Calculated properties

formula, space group, system, functional, remark, result
BaPd2Ge, P63/mmc, "neutral Pd-on-Ge antisite, 32-atom cell, from the pure elements", r2SCAN, -, formation energy 0.8 eV
Zn4Hg2InCd5S12, #8, closely spaced dopants, vdW-DF2, doubtful: it includes the strain energy of another functional's geometry, pair interaction energy E_int (negative values indicate attraction) 0.177 eV
VHf2S4Te2, #12, -, r2SCAN+D3(BJ), -, magnetic moment 0.2 Bohr magnetons per atom
HfTiNi2, P21/m, "(010) surface, 4.0 Å film", r2SCAN, -, mean nearest-neighbor separation 2.357 Å; vertical distance between the film's topmost and bottommost nuclei 1.890 Å; minimum atomic pair distance r_min 2.297 Å
PtCaSb, #62, "Bi(Sb) defect, substituted fraction x = 1/8", optB86b-vdW, -, N(E) within ~0.4 eV of EF 0.392 states/eV per atom
BaLaNO, Pca21, "(010) surface, 8.6 Å film", vdW-DF-cx, doubtful, calculated smallest direct gap 1.079 eV
Al3CuCa2, #194, -, PBEsol, -, "single-crystal elastic constant C33 132.8 GPa; single-crystal elastic constant C44 42.69 GPa; Poisson's ratio νH in the Hill approximation 0.212; speed of sound (longitudinal, polycrystalline) 6.251 km s⁻¹; shear sound speed (polycrystalline) 3.779 km s⁻¹; Debye temperature from elastic wave velocities 460.4 K"
MgBa2B2O6, #166, "Si(B) defect, 12.5% Si doping", PBEsol, -, a 5.383 Å; unit-cell parameter c 16.24 Å; average distance from the dopant site to its 3 nearest neighbors 1.624 Å; ΔV_atom/V_atom 1.353 %
Sr2NbO4, I4/mmm, "(100) surface, 10.0 Å film", HSE06, -, N(E) within ~0.2 eV of EF 0.239 states/eV per atom
NiHf2Si2, #127, -, PET-OMat-S (machine-learned potential), -, softest optical mode frequency at q = 0 (negative if unstable) 69.98 cm-1
KB3H8, P21/m, "Zn substituting for B (4-fold site), 8.33% Zn", LDA, -, total spin moment ms of the cell 1 μB; maximum site-projected spin moment 0.379 μB
AlInPd2Ba, #129, "(100) face, 9.1 Å slab", mBEEF, -, N(E) within ~0.2 eV of EF 0.590 states/eV per atom
YSiTe3, #162, "nanosheet, 1 ML", LDA+SOC, -, effective mass of electrons 0.41 m_0
In2Au2Mg3Ge2, #8, -, MS1, doubtful: it includes the strain energy of another functional's geometry, E_form -0.3 eV per atom
Hg5CdSTe5, #8, "neutral Te(Hg) defect (site 2 of 5), 36-site supercell, all Δμ = 0 relative to the elemental phases", r2SCAN, -, formation energy 1.6 eV
vysotskite (PdS), #84, "Na(Pd) defect (site 1 of 3), 12.5% Na doping", PBEsol, doubtful, total spin moment ms of the cell 0.347 μB; maximum site-projected spin moment 0.071 μB
Bi4TiHf3, #59, "nanosheet, thickness of 2 layers", r2SCAN+SOC, doubtful, N(E) within ~0.2 eV of EF 0.632 states/eV per atom
MnRuCoSn, F-43m, -, PBEsol+SOC, -, N(E) within ~0.2 eV of EF 0.751 states/eV per atom; maximum site-projected spin moment 3.110 μB; max. abs. orbital moment on a single atom 0.036 μB
ScGeTaO6, #102, "Pb(Sc) defect, substituted fraction x = 1/4", HSE06, "doubtful: the k-mesh, or the interpolation on it, may be too coarse", total spin moment ms of the cell 0.000 μB; maximum site-projected spin moment 0.000 μB
Zn3AgAu4Sr2, #115, -, r2SCAN, -, N(E) within ~0.4 eV of EF 0.364 states/eV per atom
Ga12AgY3, #123, "neutral V(Y) defect (site 2 of 2), 32-atom simulation cell", r2SCAN, -, N(E) within ~0.4 eV of EF 0.354 states/eV per atom
Hf6PdIn2, P-62m, "neutral Hf interstitial, 27-atom cell", PBEsol, -, N(E) within ~0.4 eV of EF 0.873 states/eV per atom
Ag2HgSe2, P-1, "Zn substituting for Ag, 1 in 14", PET-OMAD-S (machine-learned potential), -, substitution energy -0.2 eV
Li4SSe, P4/mmm, "(101) surface, 6.7 Å film", vdW-DF2, -, calculated smallest direct gap 2.875 eV
BiLa4As2, #11, "P(As) defect, substituted fraction x = 1/8", HSE06, -, substitution energy -0.1 eV
AgYLaCa, #99, "(110) face, 12.8 Å slab", PBEsol, -, surface energy per unit area 0.8 J/m²
LaMg3Ca2, #123, -, r2SCAN+SOC, -, N(E) within ~0.4 eV of EF 0.917 states/eV per atom
C3N, #65, "Si(C) defect (site 2 of 2), substituted fraction x = 1/24", rVV10, -, a 4.379 Å; b-axis lattice constant 7.573 Å; unit-cell parameter c 6.323 Å; average distance from the dopant site to its 3 nearest neighbors 1.691 Å; ΔV_atom/V_atom 4.795 %
VHfSi2O7, #5, "N(O) defect (site 1 of 4), substituted fraction x = 1/21", r2SCAN, -, a 6.545 Å; b-axis lattice constant 8.393 Å; unit-cell parameter c 4.645 Å; average distance from the dopant site to its 2 nearest neighbors 1.646 Å; ΔV_atom/V_atom -2.367 %
W6Ta, #139, "(100) face, 6.3 Å slab", PBEsol, -, N(E) within ~0.2 eV of EF 0.975 states/eV per atom
SrHOBr, #12, "(010) face, 10.6 Å slab", MS1, -, ionization potential (IP) 5.9 eV
Al5Cu, #47, "(110) face, 6.7 Å slab", MACE-MPA-0 (machine-learned potential), -, surface energy per unit area 0.7 J/m²